First-principles data

Calculations on SrPdPt₂Si₂ (strontium palladium platinum silicide) (No. 164) with r2SCAN yield a Pd 4d orbital occupancy per atom of 9.3, a normalized first moment of the occupied Pd 4d projected density of states about E_F of -3.48 eV, a Pt 5d orbital occupancy per atom of 9.0, a normalized first moment of the occupied Pt 5d projected density of states about E_F of -4.07 eV, a Si 3p orbital occupancy per atom of 3.0 and a normalized first moment of the occupied Si 3p projected density of states about E_F of -3.98 eV. Calculations on C₁₀H₁₈N₂S₂ (No. 15) with r2SCAN+rVV10 yield a S 3p orbital occupancy per atom of 4.4 and a band center ε_3p − E_VBM of occupied S states of -1.60 eV. With r2SCAN, we obtain for Ag₂Au₄In₃ intermetallic (No. 12) a V/N of 20.0 Å³ per atom. Calculations on LaAgIn₆ intermetallic (No. 65) with r2SCAN yield a DOS at the Fermi level of 0.46 per eV per atom. With r2SCAN+rVV10, we obtain for CaSc₅Bi₆ intermetallic (No. 12) an ε″ (interband, 0.5 eV) of 4.0, an ε″ (interband, 0.75 eV) of 14, an ε″ (interband, 1 eV) of 19, an ε″ (interband, 1.25 eV) of 17, an ε″ (interband, 1.5 eV) of 15 and an ε″ (interband, 2 eV) of 15. Calculations on Nb₄MnPt₅ intermetallic (No. 123) with r2SCAN yield an average Bader charge of Nb of 1.14 e, an average Bader charge of Mn of 0.89 e and an average Bader charge of Pt of -1.09 e. Calculations on CaAg₄ZnIn₂ intermetallic (No. 166) with r2SCAN yield a width of the hyperbolic region of 0.00 eV and an average interband ε₂ between 800 and 2500 nm of 33. With r2SCAN, we obtain for BaAg₆Au₆ intermetallic (No. 71) an ε″ (interband, 0.5 eV) of 90, an ε″ (interband, 0.75 eV) of 62, an ε″ (interband, 1 eV) of 38, an ε″ (interband, 1.25 eV) of 31, an ε″ (interband, 1.5 eV) of 17 and an ε″ (interband, 2 eV) of 9.5. Calculations on AgGa intermetallic (No. 59) with r2SCAN yield a PDOS(E_F) of silver 4d orbitals per eV per atom of Ag of 0.051, a PDOS(E_F) of gallium 4s orbitals per eV per atom of Ga of 0.096 and a PDOS(E_F) of gallium 4p orbitals per eV per atom of Ga of 0.29. With r2SCAN, we obtain for ordered Hf₀.₅Ti₀.₅SiO₄ (No. 119) an absolute value of eQV_zz/h at the titanium nucleus of 18.5 MHz and a Ti NQR frequency ν_NQR (highest line) of 3.97 MHz. Calculations on NaPd₃Sn₂ intermetallic (No. 183) with r2SCAN yield an electric field gradient (EFG) V_zz at sodium nuclei of 1.21 ×10²¹ V/m², an EFG asymmetry parameter η at the Na site of 0.00, an absolute value of eQV_zz/h at the sodium nucleus of 3.04 MHz, a Na NQR frequency ν_NQR (highest line) of 1.52 MHz, an electric field gradient (EFG) V_zz at palladium nuclei of -4.28 ×10²¹ V/m² and an EFG asymmetry parameter η at the Pd site of 0.12. With r2SCAN, we obtain for MgNiIrGa (F-43m) a V/N of 13.4 Å³ per atom. Calculations on Zn₃AsIBr₂ (No. 6) with r2SCAN+rVV10 yield an electron effective mass m_e* along the b direction of 0.22 m_0, a m_n* at 4° to the bc-plane normal of 0.24 m_0 and an electron effective mass m_e* at 4° from c of 0.29 m_0. Calculations on CrTi2Te6 (C2/m) with r2SCAN+rVV10 (remark: metallic, and in good metals electrons carry most of the heat) yield a bulk-to-shear modulus ratio of 1.81, a v_l of 3.04 km/s, a sound velocity v_T (shear mode) of 1.71 km/s, a mean acoustic wave velocity of 1.91 km/s, a θ_D of 189 K and a minimum lattice thermal conductivity of 0.40 W m⁻¹ K⁻¹. Calculations on C₁₂H₁₅ClO₃S (No. 5) with r2SCAN+rVV10 yield an average QTAIM atomic volume of C of 9.4 Å³, an average QTAIM atomic volume of H of 6.6 Å³, an average QTAIM atomic volume of O of 15.6 Å³, an average QTAIM atomic volume of S of 16.8 Å³ and an average QTAIM atomic volume of Cl of 29.4 Å³. Calculations on Sr₂AgIn₆ intermetallic (No. 164) with r2SCAN yield an average Bader charge of Sr of 1.33 e, an average Bader charge of Ag of -0.57 e and an average Bader charge of In of -0.35 e. Calculations on BaTaN₂ (barium tantalum nitride) (No. 64) with r2SCAN yield a calculated minimum direct band gap of 0.26 eV and a calculated band-gap energy (incl. SOC) of 0.15 eV. With r2SCAN, we obtain for Ni3Pt3Sn2 (Pmmm) a density of states at the Fermi level with spin-orbit coupling of 0.36 per eV per atom. Calculations on KIBrF (R3m) with r2SCAN+rVV10 yield a calculated minimum direct band gap of 1.84 eV and a calculated band-gap energy (incl. SOC) of 1.51 eV. With r2SCAN, we obtain for Pt₄Ag₃ intermetallic (No. 8) a volume-normalized absorption cross section of a small nanosphere in water (400–700 nm) of 15 μm²/μm³ and a volume-normalized absorption cross section of a small nanosphere in water (700–1350 nm) of 3.1 μm²/μm³. With r2SCAN+rVV10, we obtain for Ba₂LaMnTe₅ (barium lanthanum manganese telluride) (No. 36) an average Bader charge of Ba of 1.41 e, an average Bader charge of La of 1.74 e, an average Bader charge of Mn of 0.89 e and an average Bader charge of Te of -1.09 e. Calculations on Ni₂RhGe (nickel rhodium germanide) (No. 4) with r2SCAN yield a product of resistivity and electron mean free path along the least favourable axis of 18.2 ×10⁻¹⁶ Ω m². Calculations on PdTe₂ (palladium telluride) (No. 62) with r2SCAN+rVV10 yield a width of the hyperbolic region of 0.00 eV and an average interband ε₂ between 800 and 2500 nm of 51. With GW (G0W0@r2SCAN), we obtain for TlYS₂ (thallium yttrium sulfide) (No. 166) a calculated minimum direct band gap of 3.89 eV, a quasiparticle weight at the valence band maximum of 0.78, a quasiparticle weight at the conduction band minimum of 0.81, a calculated band-gap energy (incl. SOC) of 2.41 eV and a calculated smallest same-k valence-to-conduction gap with SOC of 3.81 eV. With r2SCAN, we obtain for BaCa₂Au₄ intermetallic (No. 71) a width of the hyperbolic region of 0.00 eV and an average interband ε₂ between 800 and 2500 nm of 24. Calculations on Ca₂Cd₂As₃ (calcium cadmium arsenide) (No. 12) with r2SCAN yield an electron effective mass at 11° from the a axis of 0.37 m_0 and an effective electron mass m*_e (⊥ to that direction) of 0.19 m_0. Calculations on PuHI (P4/nmm) with r2SCAN+rVV10 yield a saturation magnetic polarisation J_s of 1.04 T and a spin polarisation at the Fermi level of 100 %. Calculations on (H₃O)₂GeF₆·2H₂O (No. 14) with r2SCAN+rVV10 yield a V/N of 8.9 Å³ per atom. Calculations on PbPaVO₅ (lead protactinium vanadium oxide) (No. 15) with r2SCAN yield a ΔE_f of -2.73 eV atom⁻¹. With r2SCAN+rVV10, we obtain for Rb₂MgSnSe₄ (rubidium magnesium tin selenide) (No. 121) a ΔE_f of -1.18 eV atom⁻¹. With r2SCAN, we obtain for Ca₂RhGe₂ (calcium rhodium germanide) (No. 127) a color coordinate L* of 76, a color coordinate a* of 0.00, a CIELAB b* (+ yellow, − blue) of -2 and a chroma C* of 2. Calculations on AgMn₃Sn₂S₈ (silver manganese tin sulfide) (No. 160) with r2SCAN yield a ΔE_f of -0.66 eV atom⁻¹.